{"formula": "Ti2AlGe3", "sg": "Amm2", "case": "(001) slab", "xc": "RPBE", "remark": "on the second side of (001), next to Al, Ge and Ti", "dissociative chemisorption energy of N2 with fragments on neighbouring sites at the RPBE level [eV]": -0.24}